formula & space group & case & method & remark & result \\
\hline
IrCo2 & C2/c & -1.5% biaxial strain in the (001) plane & DFT (PBE) & - & longest distance from Co to its first shell of neighbours 2.581 Å; strain normal to the (001) plane 0.851 % \\
Mn3Co3Sn2 & Amm2, orthorhombic & -2% biaxial strain in the (001) plane & DFT (PBE) & - & longest distance from Co to its first shell of neighbours 2.978 Å; strain normal to the (001) plane 1.824 % \\
CoNiCu2 & Pmm2, orthorhombic & +1% uniaxial strain along [001] & DFT (PBE) & - & longest distance from Co to its first shell of neighbours 2.563 Å; mean transverse strain -0.293 % \\
RuCoSi2 & P2_1, monoclinic & -1% biaxial strain in the (001) plane & DFT (PBEsol) & - & longest distance from Co to its first shell of neighbours 2.831 Å; strain normal to the (001) plane 0.981 % \\
CoNi3Ge2Si2 & Pm, monoclinic & -1.5% uniaxial strain along [010] & DFT (PBEsol) & - & longest distance from Co to its first shell of neighbours 2.819 Å; mean transverse strain 0.679 % \\
FeCoNi2 & Pmm2, orthorhombic & +0.8% biaxial strain in the (010) plane & DFT (PBEsol) & - & longest distance from Co to its first shell of neighbours 2.488 Å; strain normal to the (010) plane -0.887 % \\
Zr2CoCu & Pm, monoclinic & +1.5% uniaxial strain along [001] & DFT (PBEsol) & doubtful & longest distance from Co to its first shell of neighbours 2.764 Å \\
Co3Ni5Si8 & Pm & +1% uniaxial strain along [001] & DFT (PBE) & - & longest distance from Co to its first shell of neighbours 2.749 Å; mean transverse strain -0.392 % \\
Ru3Co5 & Pmm2, orthorhombic & - & DFT-LDA & - & longest distance from Co to its first shell of neighbours 2.586 Å \\
Fe2Co2Pd3Ni & P2/m, monoclinic & +1.6% biaxial strain in the (001) plane & DFT (PBE) & - & longest distance from Co to its first shell of neighbours 2.714 Å; strain normal to the (001) plane -0.978 % \\
TiFe3Co2 & Cmmm, orthorhombic & -1% biaxial strain in the (010) plane & DFT (PBE) & doubtful & longest distance from Co to its first shell of neighbours 2.921 Å; strain normal to the (010) plane 0.784 % \\
RuCoNi2Si8 & Cm, monoclinic & +3% uniaxial strain along [100] & DFT (PBEsol) & - & longest distance from Co to its first shell of neighbours 2.337 Å; mean transverse strain -0.854 % \\
CoPtNi2Si4 & P2_1/m, monoclinic & -1.6% biaxial strain in the (001) plane & DFT (PBE) & - & longest distance from Co to its first shell of neighbours 2.847 Å; strain normal to the (001) plane 1.482 % \\
Fe7Co5Ni2 & P2/m, monoclinic & -1% biaxial strain in the (001) plane & DFT (PBEsol) & - & longest distance from Co to its first shell of neighbours 2.836 Å; strain normal to the (001) plane 1.277 % \\
Co2TiAl4 & Cm, monoclinic & -2.25% uniaxial strain along [001] & DFT (r2SCAN) & - & longest distance from Co to its first shell of neighbours 3.136 Å; mean transverse strain 0.791 % \\
La2Co3Cu3 & Pmmm, orthorhombic & -2.4% biaxial strain in the (001) plane & DFT-LDA & doubtful & longest distance from Co to its first shell of neighbours 3.018 Å; strain normal to the (001) plane 3.277 % \\
Co4NiSi10 & Immm, orthorhombic & -1.6% biaxial strain in the (001) plane & DFT (r2SCAN) & - & longest distance from Co to its first shell of neighbours 2.315 Å; strain normal to the (001) plane 1.244 % \\
NiCoB2 & P21/m & -0.5% uniaxial strain along [100] & DFT (PBEsol) & - & longest distance from Co to its first shell of neighbours 2.131 Å; mean transverse strain 0.167 % \\
Co2RuO4 & Imma, orthorhombic & -1% uniaxial strain along [010] & DFT (PBE) & - & longest distance from Co to its first shell of neighbours 1.955 Å; mean transverse strain 0.319 % \\
PtCo3Si4 & Amm2 & +1.5% biaxial strain in the (010) plane & DFT (PBEsol) & - & longest distance from Co to its first shell of neighbours 2.839 Å; strain normal to the (010) plane -1.912 % \\
Hf2CoNi2Si4 & Imm2 & - & DFT (PBE) & - & longest distance from Co to its first shell of neighbours 2.612 Å \\
ScRh3Co3P4 & Pm, monoclinic & -3.6% uniaxial strain along [010] & DFT (PBEsol) & - & longest distance from Co to its first shell of neighbours 2.822 Å; mean transverse strain 1.258 % \\
TiCoCu2 & Pmmm, orthorhombic & +1.5% uniaxial strain along [100] & DFT (PBE) & - & longest distance from Co to its first shell of neighbours 2.632 Å; mean transverse strain -0.470 % \\
Fe3Co & Cmmm, orthorhombic & +0.75% uniaxial strain along [001] & DFT-LDA & - & longest distance from Co to its first shell of neighbours 2.389 Å; mean transverse strain -0.200 % \\